Simulation summary

## am-SiO2 with 4.1 F per nm² of surface, ligand transfer F* + HI → I* + HF, which hands I to a top Si atom (originally bonded to 3 O and 1 F), 1.45 nm² supercell
transition-state theory on ωB97M-V//r²SCAN+rVV10 with a CCSD(T) cluster correction results
remark: r2SCAN+rVV10 missed its lab check on barriers; one patch of a glass that a learned potential made; the surface is metastable, as it has a lower form
log10 of the rate per vacant site in s⁻¹ for barrier crossing from the gas phase, 1 Torr and 150 °C: -21.7
log10 of the rate per vacant site in s⁻¹ for barrier crossing from the gas phase, 1 Torr and 250 °C: -17.1
log10 of the rate per vacant site in s⁻¹ for barrier crossing from the gas phase, 1 Torr and 350 °C: -14.0
log10 of the rate constant (s⁻¹) from the adsorbed state at 150 °C: -15.4
log10 of the rate constant (s⁻¹) from the adsorbed state at 250 °C: -10.2
log10 of the rate constant (s⁻¹) from the adsorbed state at 350 °C: -6.7